Calculated properties

Within SevenNet-0+D3(BJ) (machine-learned potential), GeSi3O8 (space group P312) (P312 order with 50% unlike pairs) is found to have a total energy with respect to the P3-ordered phase of 0.099 meV per atom.